At the r²SCAN shifted to the HSE06 gap level, Cs2ReF6 (P-3m1, no. 164) shows a n_∞ of 1.55, a clamped-ion dielectric permittivity ε(∞) of 2.42, an optical constant n at 589 nm of 1.57, a zero-frequency electronic birefringence Δn(0) of 0.019, a Δn at 589 nm of 0.020 and a V-number of 74.